When B on Si's site next to interstitial Ni in diamond cubic Si [Fd-3m] (charge 0, spin 1/2, about Cs symmetry, nucleus: Ni with 1 B at 2.10 Å and 7 Si at 2.44 to 2.77 Å, part of the defect and with the most spin) is calculated with r2SCAN on HSE06 geometries (remark: another electronic state than HSE06's), the local spin population from Voronoi analysis is 0.186 electrons.
When the (Ta_Hf–Al_Hf) defect complex in HZO [Pc] (polar orthorhombic phase, Hf and Zr in alternate (001) planes, charge +1, spin 1/2, about C1 symmetry, nucleus: Ta with 7 O at 1.92 to 2.28 Å, part of the defect, 4.18 Å from the atom with the most spin) is calculated with DD-PBE0 on HSE06 geometries, the local spin population from Voronoi analysis is 0.000 electrons.
We ran r2SCAN on HSE06 geometries on a Ni_Zr center in m-zirconia (charge -1, spin 1/2, about C1 symmetry, nucleus: Zr with 7 O at 2.05 to 2.30 Å, 3.8 Å from the atom with the most spin) and found that its local spin population from Voronoi analysis is -0.001 electrons.
We ran r2SCAN on HSE06 geometries on the (O_i–Mg_Si) defect complex in 4H-silicon carbide [P6_3mc] (4H polytype, charge -1, spin 1/2, on the quasi-cubic site of Si, about Cs symmetry, nucleus: C with 3 Si at 1.82 to 1.84 Å and 1 Mg at 2.07 Å, 3.17 Å from the atom with the most spin) and found that its local spin population from Voronoi analysis is 0.060 electrons.